Computed values

the Pt-Al compound Pt₂Al₃ (space group #194) (pressure: 9 GPa) was studied in r2SCAN, where its change in volume equals -5.412 %.